First-principles data

Calculations on the (110) Pt5 Ru3 surface (space group #123) (9.6 Å thick layer) with PET-OMat-S (machine-learned potential) yield a surface energy of 2.31 J/m2.